compound & case & method & remark & result \\
\hline
HF attack on a Si(OH)3-OSiH3 cluster representing SiO2 with Si–O bond rupture in aqueous medium & 2 additional explicit water molecules, 1 M etchant, associative mechanism & ωB97M-V/C-PCM//B3LYP-D4 & this method missed its lab check & ΔG‡ at 25 °C (maximum rise in G from the reactants or any prior minimum) 72.8 kJ/mol; lg(k/s⁻¹) per bond from Eyring theory at 25 °C and c(etchant) = 1 mol/L 0.0 \\
aqueous oxidation of the Si-H bond of Si(BH3⁻)(SiH3)(OH)-H (a cluster model of silicon with boron) by peracetic acid & microsolvated by 3 additional waters, 1 mol/L etchant, concerted oxidation & ωB97M-V/SMD//B3LYP-D4 & this method missed its lab check; B3LYP-D4 and ωB97M-V disagree, so the saddle may be misplaced & ΔG‡ at 25 °C (maximum rise in G from the reactants or any prior minimum) 104.4 kJ/mol; lg(k/s⁻¹) per bond from Eyring theory at 25 °C and c(etchant) = 1 mol/L -5.5; log_10 of the per-bond second-order Eyring rate constant (M⁻¹ s⁻¹) at 25 °C in the dilute limit -5.5 \\
the aqueous cleavage of the Si-Si bond of SiH(OSiH3)(SiH3)-SiH3 (a cluster model of silicon's native oxide) by F⁻ & 3 further explicit waters, etchant at 1 mol/L, associative path & ωB97M-V/C-PCM//B3LYP-D4 & this method missed its lab check; B3LYP-D4 and ωB97M-V disagree, so the saddle may be misplaced & ΔG‡ at 25 °C (maximum rise in G from the reactants or any prior minimum) 59.9 kJ/mol; lg(k/s⁻¹) per bond from Eyring theory at 25 °C and c(etchant) = 1 mol/L 2.3 \\
aqueous Si–O bond cleavage in the low-k SiCOH model cluster Si(CH3)3–OSiH3 by H2O with the assistance of ethylenediamine & 3 additional explicit water molecules, 1 M etchant, associative mechanism & ωB97M-V/SMD//B3LYP-D4 & this method missed its lab check & ΔG‡ at 25 °C (maximum rise in G from the reactants or any prior minimum) 87.1 kJ/mol; lg(k/s⁻¹) per bond from Eyring theory at 25 °C and c(etchant) = 1 mol/L -2.5; log_10 of the per-bond second-order Eyring rate constant (M⁻¹ s⁻¹) at 25 °C in the dilute limit -2.5 \\
reaction of the OH⁻ anion with SiH(GeH3)(OH)–GeH3 (model compound for SiGe) that cleaves the Si–Ge linkage in water & 3 additional explicit water molecules, 1 M etchant, associative mechanism & DLPNO-CCSD(T)/CBS//B3LYP-D4 plus ωB97M-V/SMD solvation & this method missed its lab check; ωB97M-V's barriers for Ge and SiGe are far above those from measured etch rates & ΔG‡ at 25 °C (maximum rise in G from the reactants or any prior minimum) 62.5 kJ/mol; lg(k/s⁻¹) per bond from Eyring theory at 25 °C and c(etchant) = 1 mol/L 1.8 \\
the aqueous cleavage of the Ge-H bond of GeH2(GeH3)-H (a cluster model of germanium) by F⁻ & 3 further explicit waters, etchant at 1 mol/L, direct path with no adduct & LC-ωPBE-D3(BJ)/SMD//B3LYP-D4 & this method missed its lab check; ωB97M-V's barriers for Ge and SiGe are far above those from measured etch rates & ΔG‡ at 25 °C (maximum rise in G from the reactants or any prior minimum) 180.3 kJ/mol; lg(k/s⁻¹) per bond from Eyring theory at 25 °C and c(etchant) = 1 mol/L -18.8 \\
aqueous cleavage of the P-O bond of PO(OH)2-OSi(OH)3 (a cluster model of phosphosilicate glass) by water (helped by H3PO4) & 3 additional explicit water molecules, 1 M etchant, associative mechanism & r²SCAN-D4/SMD//B3LYP-D4 & this method missed its lab check & ΔG‡ at 25 °C (maximum rise in G from the reactants or any prior minimum) 104.3 kJ/mol; lg(k/s⁻¹) per bond from Eyring theory at 25 °C and c(etchant) = 1 mol/L -5.5 \\
the aqueous cleavage of the Si-O bond of Si(OH)3-OSi(OH)3 (a cluster model of SiO2) by water (helped by F⁻) & 3 further explicit waters, etchant at 1 mol/L, associative path & LC-ωPBE-D3(BJ)/SMD//B3LYP-D4 & this method missed its lab check & ΔG‡ at 25 °C (maximum rise in G from the reactants or any prior minimum) 66.7 kJ/mol; lg(k/s⁻¹) per bond from Eyring theory at 25 °C and c(etchant) = 1 mol/L 1.1 \\
aqueous cleavage of the Si-Si bond of SiH3-SiH3 (a cluster model of silicon) by water (helped by F⁻) & with 3 extra water molecules treated explicitly, 1 mol L⁻¹ etchant, direct pathway involving no adduct & DLPNO-CCSD(T)/CBS//B3LYP-D4 plus ωB97M-V/SMD solvation & this method missed its lab check; rough, as its top isn't a saddle & ΔG‡ at 25 °C (maximum rise in G from the reactants or any prior minimum) 109.4 kJ/mol; lg(k/s⁻¹) per bond from Eyring theory at 25 °C and c(etchant) = 1 mol/L -6.4 \\
Si–C scission (cluster: SiF3-CH3, model for: low-k OSG, etchant: aq. HF2⁻) & 3 additional explicit water molecules, 1 M etchant, associative mechanism & ωB97M-V/SMD//B3LYP-D4 & this method missed its lab check & ΔG‡ at 25 °C (maximum rise in G from the reactants or any prior minimum) 107.1 kJ/mol; lg(k/s⁻¹) per bond from Eyring theory at 25 °C and c(etchant) = 1 mol/L -6.0; log_10 of the per-bond second-order Eyring rate constant (M⁻¹ s⁻¹) at 25 °C in the dilute limit -6.0 \\
hydrolysis of the Si–C bond in Si(OH)3-CH(SiH3)2 (a cluster model of SiC or SiCO) by water in aqueous solution & pure water, 3 explicit water molecules added, via the associative pathway & LC-ωPBE-D3(BJ)/SMD//B3LYP-D4 & this method missed its lab check & ΔG‡ at 25 °C (maximum rise in G from the reactants or any prior minimum) 161.8 kJ/mol; log10(k_Eyring/s⁻¹) per bond at 25 °C in pure water -15.6 \\
reaction in which peracetic acid oxidizes the Ge–Si bond of the SiGe model cluster GeF3–SiH3 in water & pathway other than the lowest located, oxidation via two or more elementary steps, 3 additional waters treated explicitly, 1 molar etchant & ωB97M-V/SMD//B3LYP-D4 & this method missed its lab check; rough, as a constrained structure stands in for a saddle; ωB97M-V's barriers for Ge and SiGe are far above those from measured etch rates & ΔG‡ at 25 °C (maximum rise in G from the reactants or any prior minimum) 77.9 kJ/mol \\
reaction of the HF2⁻ anion with Si(OH)F2–OSiH3 (model compound for SiO2) that cleaves the Si–O linkage in water & 3 additional explicit water molecules, 1 M etchant, associative mechanism & PBE0-D3(BJ)/SMD//B3LYP-D4 & this method missed its lab check & ΔG‡ at 25 °C (maximum rise in G from the reactants or any prior minimum) 37.6 kJ/mol; lg(k/s⁻¹) per bond from Eyring theory at 25 °C and c(etchant) = 1 mol/L 6.2 \\
Si–N bond cleavage in Si(OH)3-N(CH3)2 (a cluster model of SiCN) by HF together with H3O⁺ in aqueous solution & explicit solvation by 3 extra waters, 1 molar etchant in preassociated form, associative channel & LC-ωPBE-D3(BJ)/SMD//B3LYP-D4 & this method missed its lab check; ωB97M-V's Si-N barriers are far below those from measured etch rates & ΔG‡ at 25 °C (maximum rise in G from the reactants or any prior minimum) 40.7 kJ/mol; log₁₀(k_TST/s⁻¹) per bond (25 °C, [preassociated etchant] = 1 M) 5.7 \\
hydrolysis of the Si–C bond in the SiCN cluster model Si(NH2)3-CH2SiH3 by H2O in aqueous solution & pure water, 3 explicit water molecules added, via the associative pathway & ωB97M-V/SMD//B3LYP-D4 & this method missed its lab check; probably overstates the barrier, as another protonated group would leave first & Gibbs energy of activation at 25 °C taken as the largest increase from the reactants or any preceding minimum on or off the reaction path 131.0 kJ/mol; log10(k_Eyring/s⁻¹) per bond at 25 °C in pure water -10.2 \\
aqueous Si–N cleavage of the Si(NH2)2F-N(SiH3)2 cluster model of SiN_x with water as the reactant and H3PO4 as the promoter & explicit solvation by 3 further H2O, 1 mol dm⁻³ etchant, associative mechanism as an alternative to the lowest route found & r²SCAN-D4/SMD//B3LYP-D4 & this method missed its lab check; ωB97M-V's Si-N barriers are far below those from measured etch rates & ΔG‡ at 25 °C (maximum rise in G from the reactants or any prior minimum) 38.2 kJ/mol \\
the aqueous cleavage of the Si-Si bond of Si(SiH3)2(OH)-SiH3 (a cluster model of silicon) by water & 3 further explicit waters, in pure water, associative path & LC-ωPBE-D3(BJ)/SMD//B3LYP-D4 & this method missed its lab check & ΔG‡ at 25 °C (maximum rise in G from the reactants or any prior minimum) 119.3 kJ/mol; log10(k_Eyring/s⁻¹) per bond at 25 °C in pure water -8.1 \\
the aqueous oxidation of the Si-H bond of Si(OSiH3)2(SiH3)-H (a cluster model of silicon's native oxide) by H2O2 & 3 further explicit waters, etchant at 1 mol/L, multistep oxidation & ωB97M-V/SMD//B3LYP-D4 & this method missed its lab check & ΔG‡ at 25 °C (maximum rise in G from the reactants or any prior minimum) 117.3 kJ/mol; lg(k/s⁻¹) per bond from Eyring theory at 25 °C and c(etchant) = 1 mol/L -7.8; log_10 of the per-bond second-order Eyring rate constant (M⁻¹ s⁻¹) at 25 °C in the dilute limit -7.8 \\
reaction in water of the HF2⁻ anion with the silicon nitride model compound SiF3-NHSi(OH)3 to break the Si–N bond & 3 additional explicit water molecules, 1 M etchant, associative mechanism & PBE0-D3(BJ)/SMD//B3LYP-D4 & this method missed its lab check; ωB97M-V's Si-N barriers are far below those from measured etch rates & ΔG‡ at 25 °C (maximum rise in G from the reactants or any prior minimum) 22.4 kJ/mol; lg(k/s⁻¹) per bond from Eyring theory at 25 °C and c(etchant) = 1 mol/L 8.9 \\
the aqueous cleavage of the Ge-H bond of GeH(GeH3)2-H (a cluster model of germanium) by HF2⁻ & 4 further explicit waters, etchant at 1 mol/L, direct path with no adduct & ωB97M-V/C-PCM//B3LYP-D4 & this method missed its lab check; ωB97M-V's barriers for Ge and SiGe are far above those from measured etch rates & ΔG‡ at 25 °C (maximum rise in G from the reactants or any prior minimum) 143.0 kJ/mol; lg(k/s⁻¹) per bond from Eyring theory at 25 °C and c(etchant) = 1 mol/L -12.3 \\
the aqueous cleavage of the Si-C bond of Si(OH)3-CH3 (a cluster model of a low-k organosilicate) by NH2O⁻ & 3 further explicit waters, etchant at 1 mol/L, associative path & PBE0-D3(BJ)/SMD//B3LYP-D4 & this method missed its lab check; B3LYP-D4 and ωB97M-V disagree, so the saddle may be misplaced & ΔG‡ at 25 °C (maximum rise in G from the reactants or any prior minimum) 144.2 kJ/mol; lg(k/s⁻¹) per bond from Eyring theory at 25 °C and c(etchant) = 1 mol/L -12.5 \\
Ge(GeH3)2(OH)-H oxidation at the Ge-H bond (Ge cluster model, oxidant: AcOOH, solvent: water) & microsolvated by 3 additional waters, 1 mol/L etchant, concerted oxidation & ωB97M-V/SMD//B3LYP-D4 & this method missed its lab check; B3LYP-D4 and ωB97M-V disagree, so the saddle may be misplaced; probably too high, as this functional overestimates saddles with a long O-O bond; ωB97M-V's barriers for Ge and SiGe are far above those from measured etch rates & ΔG‡ at 25 °C (maximum rise in G from the reactants or any prior minimum) 114.5 kJ/mol; lg(k/s⁻¹) per bond from Eyring theory at 25 °C and c(etchant) = 1 mol/L -7.3; log_10 of the per-bond second-order Eyring rate constant (M⁻¹ s⁻¹) at 25 °C in the dilute limit -7.3 \\
Si-O bond-breaking step in the hydrolysis of Sn silicate by liquid water (cluster model Si(OH)3-OSn(OH)3) & pure water, 3 explicit water molecules added, via the associative pathway & r²SCAN-D4/SMD//B3LYP-D4 & this method missed its lab check; the metal has fewer neighbors than in many solids, so may react far more easily than its film; the metal may hold too few waters; forms with a further bridge, which can be much lower, were left out & ΔG‡ at 25 °C (maximum rise in G from the reactants or any prior minimum) 61.3 kJ/mol; log10(k_Eyring/s⁻¹) per bond at 25 °C in pure water 2.1 \\
oxidative attack of aqueous ClO⁻ on the Ge–Si bond of the GeH2(SiH3)–SiH3 cluster model of SiGe & pathway other than the lowest located, oxidation via two or more elementary steps, 3 additional waters treated explicitly, 1 molar etchant & PBE0-D3(BJ)/SMD//B3LYP-D4 & this method missed its lab check; ωB97M-V's barriers for Ge and SiGe are far above those from measured etch rates & ΔG‡ at 25 °C (maximum rise in G from the reactants or any prior minimum) 53.3 kJ/mol \\